Calculated properties

r2SCAN run on tetragonal Co2 Sc1 Ti2 (I4/mmm) finished: bulk modulus B0 = 139 GPa
r²SCAN+rVV10 shifted to the HSE06 gap run on monoclinic Br6 Er1 Na3 (C2) finished: long-wavelength index of refraction = 1.74, optical dielectric constant = 3.03, real refractive index (589 nm) = 1.77, zero-frequency electronic birefringence Δn(0) = 0.009, birefringence (λ = 589 nm) = 0.009, Abbe's number = 34
r2SCAN run on Zr2Rh5GaB2 (P4/mbm) finished: magnitude of the Ga quadrupole coupling constant = 12.1 MHz, highest-frequency Ga NQR line = 6.05 MHz, boron electric field gradient (Vzz) = -0.35 ×10²¹ V/m², EFG asymmetry parameter η at the B site = 0.32, magnitude of the B quadrupole coupling constant = 0.344 MHz, highest-frequency B NQR line = 0.175 MHz
r2SCAN run on tetragonal Pd2 Pt1 Zn3 (P4/mmm) finished: calculated band gap Eg = 0.0 eV